Simulation summary

Compound, Symmetry, Theory, Average volume per atom [Å³/atom]
Sr6N2BiSb, Fm-3m, PBEsol+D3(BJ), 26.3